First-principles data

compound & space group & theory & B$_{0}$ [GPa] & lab value \\
\hline
KCu4TeS2 & P4/mmm & r2SCAN meta-GGA & 51 & - \\
ScTi$_{3}$Ni$_{3}$Pt$_{9}$ & C2/m & r2SCAN meta-GGA & 232 & - \\
Ba$_{4}$Ni$_{4}$SiO$_{3}$(PO$_{4}$)(P$_{2}$O$_{7}$)$_{3}$ & P1 & r2SCAN+U & 61 & - \\
ordered Hg$_{0.5}$Zn$_{0.5}$BeTe$_{2}$ & #17 & r2SCAN+rVV10 & 54 & - \\
Al2VS4 & P-3m1 & r2SCAN+rVV10 & 43 & - \\
RbHf$_{2}$ZrNbN$_{5}$ & R3m & r2SCAN meta-GGA & 179 & - \\
LaHgSb & Cmcm & r2SCAN+D4 & 45 & - \\
fluorite CaF$_{2}$ & - & r2SCAN+rVV10 & 93 & bulk modulus 84.1 GPa (single crystal, 298 K, from single-crystal elastic constants) \\